HSE06 run on WRuCoPd (Pmmm) finished: volume = 14 Å3/atom
PBEsol run on tetragonal NbAg₂Cu (P4/mmm) finished: volume = 16 Å3/atom
r2SCAN run on Ta2ZrTiN4 (P3m1) finished: volume = 11 Å3/atom
HSE12 run on trigonal SrPbCu₂As₂ (P-3m1) finished: volume = 22 Å3/atom
MACE-MPA-0 (machine-learned potential) run on hexagonal TiSiC₂ (P6₃mc), -4.5% (10-10) biaxial strain finished: volume = 11 Å3/atom
LDA run on delta-Al₃Ni₂, -1% uniaxial deformation along [11-20] finished: volume = 13 Å3/atom
r2SCAN run on orthorhombic HfZr₂CN₂ (Imm2) finished: volume = 12 Å3/atom
MACE-MPA-0 (machine-learned potential) run on tetragonal NbGeAs (P4/nmm) finished: volume = 17 Å3/atom